PBEsol predicts that rhombohedral B1 Ga4 P5 (R3m, no. 160) (remark: without LO-TO splitting) has a maximum zone-center phonon frequency (no LO-TO splitting) of 717 cm-1.

SevenNet-l3i5 (machine-learned potential) predicts that tetragonal As1 Ni1 Zn1 (P4/nmm, no. 129) (remark: without LO-TO splitting) has a maximum zone-center phonon frequency (no LO-TO splitting) of 258 cm-1.

PBEsol gives tetragonal Hf2 Si2 W1 (P4/mbm, no. 127) (remark: without LO-TO splitting) a maximum zone-center phonon frequency (no LO-TO splitting) of 467 cm-1.

PET-MAD-S 1.6+D3(BJ) (machine-learned potential) predicts that trigonal O6 Ra1 Sb2 (P-31m, no. 162) (remark: without LO-TO splitting) has a maximum zone-center phonon frequency (no LO-TO splitting) of 640 cm-1.

PBEsol predicts that cubic Cs2 H6 Ir1 K1 (Fm-3m, no. 225) (remark: without LO-TO splitting) has a maximum zone-center phonon frequency (no LO-TO splitting) of 1994 cm-1.

PET-OMat-S (machine-learned potential) predicts that tetragonal Au2 Hf2 In1 (P4₂/mnm, no. 136) (remark: without LO-TO splitting) has a maximum zone-center phonon frequency (no LO-TO splitting) of 168 cm-1.

PBEsol gives tetragonal Sc4 Zr1 (I4/m, no. 87) (remark: without LO-TO splitting) a maximum zone-center phonon frequency (no LO-TO splitting) of 215 cm-1.

MACE-MPA-0 (machine-learned potential) gives SrMnZrN3 (P21/m) (remark: without LO-TO splitting) a maximum zone-center phonon frequency (no LO-TO splitting) of 626 cm-1.

MACE-MPA-0 (machine-learned potential) gives cubic Al2 B1 Rh6 (Fm-3m, no. 225) (remark: without LO-TO splitting) a maximum zone-center phonon frequency (no LO-TO splitting) of 639 cm-1.

MACE-MPA-0 (machine-learned potential) predicts that triclinic Au5 Pd4 Sc1 (P-1, no. 2) (remark: without LO-TO splitting) has a maximum zone-center phonon frequency (no LO-TO splitting) of 198 cm-1.

PET-OMat-S (machine-learned potential) gives tetragonal Ni4 Pd4 Pt1 (I4/mmm, no. 139) (remark: without LO-TO splitting) a maximum zone-center phonon frequency (no LO-TO splitting) of 217 cm-1.

PBEsol predicts that monoclinic ordered Mg₀.₂₅Cd₀.₇₅S₀.₇₅Se₀.₂₅ (Cm, no. 8) (remark: without LO-TO splitting) has a maximum zone-center phonon frequency (no LO-TO splitting) of 323 cm-1.

PET-MAD-S 1.6 (machine-learned potential) gives trigonal Mo2 Nb1 (P-3m1, no. 164) (remark: without LO-TO splitting) a maximum zone-center phonon frequency (no LO-TO splitting) of 206 cm-1.

PBEsol predicts that monoclinic Ag1 Hg2 In1 S4 (Cm, no. 8) (remark: without LO-TO splitting) has a maximum zone-center phonon frequency (no LO-TO splitting) of 311 cm-1.

PET-OMat-S (machine-learned potential) predicts that tetragonal N3 Nb1 Ti1 Zr1 (I4mm, no. 107) (remark: without LO-TO splitting) has a maximum zone-center phonon frequency (no LO-TO splitting) of 607 cm-1.

PBEsol predicts that La2Pd2Au3 (C2/m) (remark: without LO-TO splitting) has a maximum zone-center phonon frequency (no LO-TO splitting) of 162 cm-1.

PET-MAD-S 1.6+D3(BJ) (machine-learned potential) predicts that tetragonal At1 La1 O1 (P4/nmm, no. 129) (remark: without LO-TO splitting) has a maximum zone-center phonon frequency (no LO-TO splitting) of 421 cm-1.

SevenNet-l3i5 (machine-learned potential) predicts that tetragonal Cr3 Ru1 (P4/mmm, no. 123) (remark: doubtful: it relaxed to a cell whose proportions differ from the given one's by over 8%; without LO-TO splitting) has a maximum zone-center phonon frequency (no LO-TO splitting) of 298 cm-1.

PBEsol gives rhombohedral Rh2 Sr1 Zn1 (R-3m, no. 166) (remark: without LO-TO splitting) a maximum zone-center phonon frequency (no LO-TO splitting) of 245 cm-1.

PET-OMat-S (machine-learned potential) gives rhombohedral Ag2 Cu7 (R-3, no. 148) (remark: without LO-TO splitting) a maximum zone-center phonon frequency (no LO-TO splitting) of 218 cm-1.

PET-OMat-S (machine-learned potential) gives orthorhombic Co2 Sn1 Zr2 (Cmmm, no. 65) (remark: without LO-TO splitting) a maximum zone-center phonon frequency (no LO-TO splitting) of 225 cm-1.

PET-OMat-S (machine-learned potential) gives Pd5Te2 (C2/m) (remark: without LO-TO splitting) a maximum zone-center phonon frequency (no LO-TO splitting) of 180 cm-1.

PET-OMat-S (machine-learned potential) gives orthorhombic Ga5 Ir6 Ni1 (Immm, no. 71) (remark: without LO-TO splitting) a maximum zone-center phonon frequency (no LO-TO splitting) of 232 cm-1.

PET-OMAD-S (machine-learned potential) gives orthorhombic Au1 Ba2 Se1 (Cmcm, no. 63) (remark: without LO-TO splitting) a maximum zone-center phonon frequency (no LO-TO splitting) of 130 cm-1.